First-principles data

O vacancy with added H and OH near the interface of SiO2 on Si(001) (model 3), 1.8 Å into the a-SiO₂ from interface 1 by HISS (remark: one site in one model; a lower structure may be missing; its depth differs with its charge; not checked against measurements) -> binding energy (positive if bound) relative to a free H atom and a free OH radical (charge 0 before and after) 6.97 eV, binding energy (positive if bound) relative to a free H atom and a free OH radical (Fermi level at the VBM of Si) 6.97 eV, binding energy (positive if bound) relative to a free H atom and a free OH radical (Fermi level at mid-gap of Si) 6.97 eV, binding energy (positive if bound) relative to a free H atom and a free OH radical (Fermi level at the CBM of Si) 6.97 eV